DFT results

Compound	Case	Theory	Remark	Result
substrate-free ZrO2 film with a thickness of 8 cation layers, cut parallel to the (111) plane of the polar Pca21 crystal	P ∥ c, 4 H2O(ads) per face and 1 H⁺ transferred (+ face → − face) per 46 Å² cell	LDA on r²SCAN+rVV10 geometries	not checked against measurements	surface energy (mean of both faces, relative to the crystal and free H2O at 0 K) -0.7 J/m²; E − E_ref (ref.: bulk monoclinic P21/c with isolated H2O at 0 K) -90.8 meV per cation; parent bulk phase energy with the monoclinic (P21/c) bulk set to zero 40.1 meV per cation; H2O adsorption energy per cell relative to the bare film (negative = favorable) -13.484 eV
free-standing HfO2 slab (parent phase: cubic Fm-3m, orientation: (111), cation layers: 5)	in-plane lattice relaxed, with areas as cut, bare, held to its symmetry	r²SCAN+rVV10	not checked against measurements; keeps its phase only while its symmetry is held	surface energy (mean of both faces) 1.2 J/m²; energy with respect to the bulk monoclinic (P21/c) phase 532.0 meV per cation; magnitude of the vacuum-level offset between the two faces 0.00 eV
free-standing (010) slab of antipolar orthorhombic (Pbca) Hf0.5Zr0.5O2 with 6 cation layers	bare slab biaxially strained by +1.5%, Hf and Zr on alternating cation planes, indices based on a 10.0 × 5.2 × 5.1 Å unit cell	r²SCAN+rVV10	not checked against measurements	surface energy (mean of both faces, relative to the equally strained crystal) 1.9 J/m²; E − E_bulk(monoclinic P21/c, unstrained) 567.7 meV per cation; energy of the bulk counterpart under the same strain above the strain-free bulk P21/c phase 41.1 meV per cation; magnitude of the vacuum-level offset between the two faces 0.04 eV
free-standing (110)-cut membrane of rutile-structured TiO2 (P42/mnm) comprising 2 cationic layers	before adsorption	PBEsol on r²SCAN+rVV10 geometries	not checked against measurements	surface energy (mean of both faces) 0.4 J/m²; magnitude of the vacuum-level offset between the two faces 0.00 eV